Calculated properties

tetragonal Al3ZnPd4La2 (P-4m2)
functional: r²SCAN
400–700 nm absorption cross section per volume of a sphere in water in the small-particle limit: 30 μm²/μm³
700–1350 nm absorption cross section per volume of a sphere in water in the small-particle limit: 5.0 μm²/μm³

V6MnFe (Pm-3)
functional: r²SCAN
400–700 nm absorption cross section per volume of a sphere in water in the small-particle limit: 12 μm²/μm³
700–1350 nm absorption cross section per volume of a sphere in water in the small-particle limit: 2.7 μm²/μm³

orthorhombic Sn3LaBa (Cmcm)
functional: r²SCAN
400–700 nm absorption cross section per volume of a sphere in water in the small-particle limit: 13 μm²/μm³
700–1350 nm absorption cross section per volume of a sphere in water in the small-particle limit: 6.5 μm²/μm³

TaMn2Al5 (I4/mmm)
functional: r²SCAN
400–700 nm absorption cross section per volume of a sphere in water in the small-particle limit: 12 μm²/μm³
700–1350 nm absorption cross section per volume of a sphere in water in the small-particle limit: 4.5 μm²/μm³

hexagonal Sn3Pd2IrMg3 (P-62m)
functional: r²SCAN
400–700 nm absorption cross section per volume of a sphere in water in the small-particle limit: 17 μm²/μm³
700–1350 nm absorption cross section per volume of a sphere in water in the small-particle limit: 5.0 μm²/μm³

tetragonal Ag2Cu (I4/mmm)
functional: r²SCAN
400–700 nm absorption cross section per volume of a sphere in water in the small-particle limit: 38 μm²/μm³
700–1350 nm absorption cross section per volume of a sphere in water in the small-particle limit: 0.76 μm²/μm³

Sr2AgAu3Bi4 (P-4m2)
functional: r2SCAN+rVV10
400–700 nm absorption cross section per volume of a sphere in water in the small-particle limit: 15 μm²/μm³
700–1350 nm absorption cross section per volume of a sphere in water in the small-particle limit: 5.7 μm²/μm³

tetragonal Ga4Pd8Ca (I4/mmm)
functional: r²SCAN
400–700 nm absorption cross section per volume of a sphere in water in the small-particle limit: 19 μm²/μm³
700–1350 nm absorption cross section per volume of a sphere in water in the small-particle limit: 5.2 μm²/μm³

hexagonal SnPdSr (P-62m)
functional: r²SCAN
400–700 nm absorption cross section per volume of a sphere in water in the small-particle limit: 22 μm²/μm³
700–1350 nm absorption cross section per volume of a sphere in water in the small-particle limit: 6.8 μm²/μm³

Sc4MgNi5 (P4/mmm)
functional: r²SCAN
400–700 nm absorption cross section per volume of a sphere in water in the small-particle limit: 21 μm²/μm³
700–1350 nm absorption cross section per volume of a sphere in water in the small-particle limit: 7.6 μm²/μm³

monoclinic AlGa2Ca2 (C2/m)
functional: r²SCAN
400–700 nm absorption cross section per volume of a sphere in water in the small-particle limit: 15 μm²/μm³
700–1350 nm absorption cross section per volume of a sphere in water in the small-particle limit: 5.2 μm²/μm³

cubic IrRuZrHf (F-43m)
functional: r²SCAN
400–700 nm absorption cross section per volume of a sphere in water in the small-particle limit: 12 μm²/μm³
700–1350 nm absorption cross section per volume of a sphere in water in the small-particle limit: 7.8 μm²/μm³